Calculated properties

formula  symmetry  case  method  energy of formation of the defect with the Fermi energy at the gap centre, in the growth limit that favours it [eV]  midgap interstitial formation energy E_form relative to the elemental phase [eV]
Zn2Ga2O5  R3m  interstitial Mg  the study of a defect (r2SCAN, against HSE06's band edges)  0.47  -2.21